r2SCAN+D4 predicts that YbAl2GeTe5 [R3m] has a calculated E_gap of 0.0 eV.
r²SCAN gives hexagonal NiPt2Bi3 [#194] a calculated E_gap of 0.0 eV.
HSE gives monoclinic Al2GeO5 [#15] a calculated E_gap of 6.1 eV.
r²SCAN predicts that Ti9V9Zn17Ga37 [Immm] has a calculated E_gap of 0.0 eV.
r2SCAN+U gives monoclinic GaAs3O9 [#15] a calculated E_gap of 3.3 eV.
HSE predicts that tetragonal Hf2NiSb2 [#122] has a calculated E_gap of 0.0 eV.
HSE gives CrSi2-type HfSn2 a calculated E_gap of 0.0 eV.
As measured, WO3 (phase not stated) has a band gap of 2.8 eV (orthorhombic). DD-r2SCANH with spin-orbit coupling gives hexagonal WO3 (tungstic oxide) [#183] a calculated E_gap of 4.1 eV.